Simulation summary

[r2SCAN with half a core hole] low-density amorphous InGaZnO₄ (4.75 g/cm³), O atom (neighbours Ga at 1.81 Å (which has 3 O), Ga at 1.91 Å (4 O), In at 2.22 Å (5 O); 3.14 Å from the defect) at an O vacancy (charge +2; the missing O was bonded to 1 In and 1 Ga; nearest metals In at 2.4 Å, Ga at 2.5 Å, In at 3.0 Å, Ga at 3.3 Å and Zn at 3.3 Å) (remark: such values missed their lab check; a learned potential made the glass; includes a lasting rearrangement of the glass): chemical shift of the O K absorption edge onset vs. the same atom with the defect absent = -0.24 eV, shift of the intensity-weighted mean energy of the O K-edge absorption vs. the same atom with the defect absent = -0.13 eV